DFT results

compound & symmetry & system & functional & remark & result \\
\hline
orthorhombic GeCPb$_{6}$ & Cmm2 & - & DFT-PBEsol & doubtful & average DOS within approximately ±0.2 eV of the Fermi level 0.332 states/eV per atom \\
rhombohedral InSc$_{2}$B$_{2}$N$_{5}$ & R3m & at 1.5 gigapascals & DFT-r2SCAN & - & average DOS within approximately ±0.2 eV of the Fermi level 0.384 states/eV per atom \\
tetragonal ZnHgPbTe$_{3}$ & I4mm & at 3 gigapascals & OFR2 & - & average DOS within approximately ±0.2 eV of the Fermi level 0.464 states/eV per atom \\
monoclinic Al$_{6}$WTi & C2/m & under uniaxial strain of +1% in the [100] direction, other dimensions fixed & WC & - & average DOS within approximately ±0.2 eV of the Fermi level 0.242 states/eV per atom \\
triclinic ordered Ge$_{1.5}$Si$_{0.5}$C & P1 & at 5 gigapascals & AM05 & - & average DOS within approximately ±0.2 eV of the Fermi level 0.087 states/eV per atom \\
FeMn3Ni3 & R3m & +1.6% uniaxial strain along [0001] & DFT-r2SCAN & - & average DOS within approximately ±0.2 eV of the Fermi level 1.494 states/eV per atom; strain energy 3.725 meV atom⁻¹; σ (uniaxial, tension positive) 6.954 GPa \\
trigonal B$_{2}$Al$_{2}$NP$_{3}$ & P3m1 & - & DFT-PBEsol & - & average DOS within approximately ±0.2 eV of the Fermi level 0.140 states/eV per atom; Hill-averaged shear modulus G$_{H}$ 70.85 GPa; modulus of elasticity (Hill average) 178.4 GPa; C11 205.3 GPa; C12 49.20 GPa; C13 75.22 GPa \\
WCo5 & Amm2 & on the lattice of WIr5 & DFT-r2SCAN & - & average DOS within approximately ±0.2 eV of the Fermi level 0.881 states/eV per atom; spin polarisation in the vicinity of the Fermi level -46.02 %; largest atomic spin magnetic moment 2.126 μ_B \\
monoclinic NiFe$_{3}$ & P2/m & uniaxial strain ε = -1% along [100] & PBEsol+SOC & - & average DOS within approximately ±0.2 eV of the Fermi level 1.040 states/eV per atom; largest atomic spin magnetic moment 2.430 μ_B; magnitude of the largest atomic orbital magnetic moment 0.048 μ_B \\
Y4CNS2 & P2/m & +1.6% biaxial strain in the (001) plane & DFT-PBEsol & - & average DOS within approximately ±0.2 eV of the Fermi level 0.209 states/eV per atom; strain energy 6.771 meV atom⁻¹; average in-plane stress (tensile positive) 3.758 GPa \\
trigonal Ge$_{3}$S$_{2}$Te$_{4}$ & P3m1 & +1% biaxial (0001) strain at constant perpendicular cell length & r²SCAN+rVV10 & - & average DOS within approximately ±0.2 eV of the Fermi level 0.587 states/eV per atom; strain energy 1.536 meV atom⁻¹; average in-plane stress (tensile positive) 1.030 GPa \\
hexagonal CuCo$_{3}$ & P-6m2 & -1.6% biaxial strain parallel to (0001) & rSCAN & - & average DOS within approximately ±0.2 eV of the Fermi level 0.835 states/eV per atom; ⟨v$_{F}$⟩ 3.213 10⁵ m/s; spin polarisation in the vicinity of the Fermi level -69.32 %; largest atomic spin magnetic moment 1.767 μ_B \\
tetragonal Sn$_{2}$HgSe$_{3}$ & I4/mmm & - & SCAN & - & average DOS within approximately ±0.2 eV of the Fermi level 0.309 states/eV per atom \\
tetragonal Co$_{6}$BaAs$_{2}$ & P4/mmm & +2.4% biaxial strain parallel to (001) & DFT-HSE06 & - & average DOS within approximately ±0.2 eV of the Fermi level 0.231 states/eV per atom; spin polarisation in the vicinity of the Fermi level 5.31 %; largest atomic spin magnetic moment 2.003 μ_B \\
Mg2Ga6N & Fm-3m & - & DFT-PBEsol & doubtful & average DOS within approximately ±0.2 eV of the Fermi level 0.337 states/eV per atom \\
Zr3Ta3In2 & I4mm & on the lattice of Ta3Nb3In2 & DFT-r2SCAN & - & average DOS within approximately ±0.2 eV of the Fermi level 0.697 states/eV per atom; Hill-averaged shear modulus G$_{H}$ 68.48 GPa; modulus of elasticity (Hill average) 182.3 GPa; C11 307.4 GPa; C12 104.0 GPa; C13 145.2 GPa \\
trigonal Ga$_{2}$B$_{2}$N$_{3}$As & P3m1 & - & DFT (LDA) & - & average DOS within approximately ±0.2 eV of the Fermi level 0.226 states/eV per atom \\
face-centered cubic W & - & - & PBEsol+SOC & - & average DOS within approximately ±0.2 eV of the Fermi level 0.991 states/eV per atom \\
tetragonal In$_{2}$Bi$_{2}$La$_{2}$O & I4/mmm & - & DFT-HSE06 & - & average DOS within approximately ±0.2 eV of the Fermi level 0.472 states/eV per atom \\
FeCoPtAu5 & Pmm2 & - & DFT-HSE06 & - & average DOS within approximately ±0.2 eV of the Fermi level 0.352 states/eV per atom; spin polarisation in the vicinity of the Fermi level -36.32 %; largest atomic spin magnetic moment 3.432 μ_B \\
orthorhombic W$_{2}$B$_{3}$ & Imm2 & +1% biaxial (100) strain at constant perpendicular cell length & DFT-PBEsol & - & average DOS within approximately ±0.2 eV of the Fermi level 0.267 states/eV per atom; strain energy 4.592 meV atom⁻¹; average in-plane stress (tensile positive) 7.654 GPa \\
Nb3InC & Cmcm & - & DFT-r2SCAN & - & average DOS within approximately ±0.2 eV of the Fermi level 0.505 states/eV per atom \\
tetragonal Ir$_{2}$BaBAs & I4mm & - & DFT-PBEsol & - & average DOS within approximately ±0.2 eV of the Fermi level 0.275 states/eV per atom \\
TiNb5Ga2C2 & Amm2 & - & AM05 & - & average DOS within approximately ±0.2 eV of the Fermi level 0.491 states/eV per atom \\